First-principles data

PdNi3In6(11-20) surface (P3m1), 6.6 Å film
functional: r2SCAN meta-GGA
WF: 4.4 eV